Calculations on the Zr4C3N(100) surface in No. 221 (terminated by Zr2C2 over Zr2CN and, on the other side, terminated by Zr2CN over Zr2C2) with r2SCAN meta-GGA yield a surface energy γ̄ (mean of top and bottom surfaces) of 1.64 J/m² and a tensile surface stress averaged over both faces and all in-plane directions of 2.8 N/m. With r2SCAN meta-GGA, we obtain for the Sc5Ag4In(001) surface in No. 123 (terminated by Sc over Ag, Sc, Ag, Sc and In and, on the other side, terminated by Ag over Sc, Ag, Sc and In) a surface energy γ̄ (mean of top and bottom surfaces) of 1.41 J/m² and a tensile surface stress averaged over both faces and all in-plane directions of 0.8 N/m.